Simulation summary

MnFe₂Co (Imma, orthorhombic)
functional: MACE-MPA-0 (machine-learned potential)
shear modulus (Hill average): 81.88 GPa
Young's modulus (Hill average): 210.2 GPa
highest zone-centre vibration of the computed cell: 277.3 cm⁻¹
Poisson's ratio (Hill average): 0.284
longitudinal speed of sound in a polycrystal: 5.803 km/s
transverse speed of sound in a polycrystal: 3.189 km/s

Si₃Ge (Fmm2, orthorhombic)
functional: r2SCAN
shear modulus (Hill average): 49.62 GPa
Young's modulus (Hill average): 124.1 GPa
Poisson's ratio (Hill average): 0.250
longitudinal speed of sound in a polycrystal: 7.077 km/s
transverse speed of sound in a polycrystal: 4.083 km/s
elastic Debye temperature: 482.5 K

CoPtNi (P3m1, trigonal)
functional: EAM (force field)
shear modulus (Hill average): 57.77 GPa
Young's modulus (Hill average): 157.1 GPa
elastic constant C11: 288.1 GPa
elastic constant C12: 155.9 GPa
elastic constant C13: 129.3 GPa
elastic constant C33: 280.5 GPa

Mg2CdZn3S3Se3 (P31m)
functional: PET-OMAD-S (machine-learned potential)
shear modulus (Hill average): 21.50 GPa
Young's modulus (Hill average): 57.43 GPa
highest zone-centre vibration of the computed cell: 347.5 cm⁻¹
energy of mixing from MgZnSSe and CdZnSSe in the P3m1 structure: -1.156 meV/atom

ScIn3O6 (R3)
functional: PBEsol
shear modulus (Hill average): 66.45 GPa
Young's modulus (Hill average): 176.5 GPa
elastic constant C11: 287.4 GPa
elastic constant C12: 152.1 GPa
elastic constant C13: 117.0 GPa
elastic constant C33: 219.2 GPa

InAl₂GaSb₄ (Pmm2, orthorhombic)
functional: MACE-MPA-0 (machine-learned potential)
shear modulus (Hill average): 23.01 GPa
Young's modulus (Hill average): 59.59 GPa
highest zone-centre vibration of the computed cell: 282.1 cm⁻¹
energy of mixing from InGa3Sb4 and InAl3Sb4 in the Pmm2 structure: -3.195 meV/atom
Poisson's ratio (Hill average): 0.295
Vickers hardness (empirical estimate): 3.474 GPa

TaNbBr₅Cl₃ (P1, triclinic)
functional: PET-OMat-S+D3(BJ) (machine-learned potential)
shear modulus (Hill average): 7.96 GPa
Young's modulus (Hill average): 20.36 GPa
highest zone-centre vibration of the computed cell: 341.5 cm⁻¹
energy of mixing from Nb2Br5Cl3 and Ta2Br5Cl3 in the Cm structure: -4.077 meV/atom

MnFeNi₂ (I4̄m2, tetragonal)
functional: PET-OMat-S (machine-learned potential)
remark: not the ground state
shear modulus (Hill average): 92.56 GPa
Young's modulus (Hill average): 174.8 GPa
elastic constant C11: 147.7 GPa
elastic constant C12: 49.81 GPa
elastic constant C13: 4.91 GPa
elastic constant C33: 87.79 GPa

InGa2Al2As5 (R3m)
functional: LDA
shear modulus (Hill average): 38.94 GPa
Young's modulus (Hill average): 98.75 GPa
elastic constant C11: 129.0 GPa
elastic constant C12: 44.36 GPa
elastic constant C13: 37.43 GPa

HfZrBr6Cl2 (P1)
functional: MACE-MPA-0+D3(BJ) (machine-learned potential)
shear modulus (Hill average): 7.34 GPa
Young's modulus (Hill average): 18.34 GPa
highest zone-centre vibration of the computed cell: 358.7 cm⁻¹
energy of mixing from HfZrCl8 and HfZrBr8 in the P2 structure: -1.670 meV/atom
Poisson's ratio (Hill average): 0.250

CrGeTe₂ (Pnnm, orthorhombic)
functional: PET-OMat-S (machine-learned potential)
shear modulus (Hill average): 19.87 GPa
Young's modulus (Hill average): 52.22 GPa

Si₆Ge₅Sn (P3m1, trigonal)
functional: GFN1-xTB (tight binding)
shear modulus (Hill average): 36.59 GPa
Young's modulus (Hill average): 94.19 GPa
elastic constant C11: 127.0 GPa
elastic constant C12: 48.30 GPa
elastic constant C13: 43.20 GPa
elastic constant C33: 141.2 GPa

Sc₁₀InGaN₁₂ (C2/m, monoclinic)
functional: PET-OMAD-S (machine-learned potential)
shear modulus (Hill average): 137.4 GPa
Young's modulus (Hill average): 334.1 GPa
highest zone-centre vibration of the computed cell: 654.9 cm⁻¹
energy of mixing from Sc5InN6 and Sc5GaN6 in the P2/m structure: 2.997 meV/atom

CdBiO₂Cl (P2₁/m, monoclinic)
functional: MACE-MPA-0+D3(BJ) (machine-learned potential)
shear modulus (Hill average): 20.59 GPa
Young's modulus (Hill average): 54.52 GPa
Poisson's ratio (Hill average): 0.324

Sr₂HfSnO₆ (C2/m, monoclinic)
functional: MACE-MPA-0 (machine-learned potential)
shear modulus (Hill average): 80.95 GPa
Young's modulus (Hill average): 205.8 GPa
Poisson's ratio (Hill average): 0.271

Bi2Sb2SSe5 (Pm)
functional: PET-OMAD-S+D3(BJ) (machine-learned potential)
shear modulus (Hill average): 21.47 GPa
Young's modulus (Hill average): 55.56 GPa
highest zone-centre vibration of the computed cell: 238.4 cm⁻¹

BaSr₂Ti₃O₉ (P3m1, trigonal)
functional: rigid-ion Morse (force field)
remark: doubtful
shear modulus (Hill average): 92.43 GPa
Young's modulus (Hill average): 234.0 GPa
highest zone-centre vibration of the computed cell: 787.6 cm⁻¹
energy of mixing from BaTiO3 and SrTiO3 in the R3m structure: 3.460 meV/atom
Poisson's ratio (Hill average): 0.266
longitudinal speed of sound in a polycrystal: 7.331 km/s

GeBiSbTe₄ (R3m, rhombohedral)
functional: LDA
shear modulus (Hill average): 27.86 GPa
Young's modulus (Hill average): 68.71 GPa
elastic constant C11: 87.33 GPa
elastic constant C12: 21.93 GPa
elastic constant C13: 29.14 GPa
elastic constant C33: 56.47 GPa

Li₆MnCl₈ (Fm3̄m, cubic)
functional: MACE-MPA-0 (machine-learned potential)
shear modulus (Hill average): 19.13 GPa
Young's modulus (Hill average): 48.37 GPa
elastic constant C11: 53.76 GPa
elastic constant C12: 24.47 GPa
elastic constant C44: 22.87 GPa
highest zone-centre vibration of the computed cell: 388.4 cm⁻¹

AuAgIn (F-43m)
functional: PET-OMat-S (machine-learned potential)
shear modulus (Hill average): 0.59 GPa
Young's modulus (Hill average): 1.76 GPa
elastic constant C11: 62.01 GPa
elastic constant C12: 61.69 GPa
elastic constant C44: 1.29 GPa
Poisson's ratio (Hill average): 0.495

CdMg3ZnO5 (Cm)
functional: SevenNet-0 (machine-learned potential)
shear modulus (Hill average): 38.67 GPa
Young's modulus (Hill average): 103.9 GPa
highest zone-centre vibration of the computed cell: 554.1 cm⁻¹
energy of mixing from CdZn4O5 and CdMg4O5 in the Cm structure: -4.289 meV/atom

double perovskite Ba₂MgWO₆
functional: BLYP
shear modulus (Hill average): 65.40 GPa
Young's modulus (Hill average): 164.6 GPa
elastic constant C11: 170.0 GPa
elastic constant C12: 85.42 GPa
elastic constant C44: 87.59 GPa

In₃Ga₅Se₈ (Cm, monoclinic)
functional: PET-OMAD-S+D3(BJ) (machine-learned potential)
shear modulus (Hill average): 19.61 GPa
Young's modulus (Hill average): 49.91 GPa
Poisson's ratio (Hill average): 0.273

Ni₈Al₄Bi₃Sb (Cm, monoclinic)
functional: PET-OMat-S (machine-learned potential)
shear modulus (Hill average): 38.70 GPa
Young's modulus (Hill average): 104.0 GPa
highest zone-centre vibration of the computed cell: 318.0 cm⁻¹
energy of mixing from Ni2AlBi and Ni2AlSb in the Pmn21 structure: 10.48 meV/atom